{"formula": "Ta₃V₃Ir₂ intermetallic", "sg": "Pmm2, #25", "xc": "r2SCAN meta-GGA", "N(EF) including spin-orbit coupling [per eV per atom]": 0.47, "cohesive energy with SOC [eV atom⁻¹]": 6.65}
{"formula": "K₃Li₂Ba₃Al₄O₂(BO₃)₆F", "sg": "P6̄2c, #190", "xc": "r2SCAN meta-GGA", "energy separation between the two highest valence bands [eV]": 0.00}
{"formula": "FeCo₃ intermetallic", "sg": "Immm, #71", "xc": "r2SCAN meta-GGA", "maximum ρλ over the transport axes [×10⁻¹⁶ Ω m²]": 8.68, "transport spin polarization Pt [%]": 59}
{"formula": "zinc chloride ZnCl₆", "sg": "P1̄, #2", "xc": "r²SCAN+rVV10", "average Bader charge of Zn [e]": 1.22, "average Bader charge of Cl [e]": -0.20}